Task: estimate the HSE result for the GaAlInP3(11-20) surface in P3m1, no. 156 (5.9 Å film).
Answer: calculated E_gap 1.2 eV

Q: What does GGA-PBE give for the (110) surface of Fe2PtPd in Pmmm (6.6 Å film)?
A: The calculated E_gap is 0.0 eV.

Q: What does LDA give for YCl3 in C2/m, no. 12?
A: The calculated E_gap is 4.3 eV.

Q: What does GGA-PBE give for the (001) surface of MnP-type ZrTe in Pnma (14.0 Å film)?
A: The calculated E_gap is 0.0 eV.

Task: estimate the vdW-DF-C09 result for HfSnO4 in Pnc2.
Answer: calculated E_gap 2.9 eV

Q: What does SCAN give for a (11-20) film of AlB2 (about 8 Å thick, with Mg for the outermost Al)?
A: The calculated E_gap is 0.0 eV.

Q: What does RPBE give for TiFe2C in Fm-3m, no. 225?
A: The calculated E_gap is 0.0 eV.

Task: estimate the HSE06@PBE result for the Cd2SnO4(0 1 0) surface in Pbam, no. 55 (10.0 Å film).
Answer: calculated E_gap 2.0 eV